the gas-phase ion-pair formation e⁻ + Rh(MeCp)(C2H4)2 → Rh(MeCp)(C2H4)⁻ + C2H4⁺ + e⁻ by PBE0-D3(BJ)//ωB97X-D3(BJ) (remark: not checked against measurements) => thermodynamic energy threshold E_thr at 0 K 10.99 eV
CHFCN⁺ formation from gas-phase CHF2CN (e⁻ + CHF2CN → CHFCN⁺ + F + 2e⁻), parent molecule: difluoroacetonitrile by r²SCAN-D4//ωB97X-D3(BJ) => thermodynamic energy threshold E_thr at 0 K 14.27 eV